| crystal | symmetry | method | result |
|---|---|---|---|
| Ni8 V1 W1 | Pmmm, no. 47 | r²SCAN | lattice parameter along the a axis 2.539 Å; lattice parameter b 3.541 Å; unit-cell edge length c 12.48 Å; theoretical density 10.42 g/cm³; ⟨d$_{NN}$⟩ 2.459 Å |
| ZrTaSe2Te2 | P-3m1 | HSE06+D3(BJ) | formation energy -0.98 eV atom⁻¹ |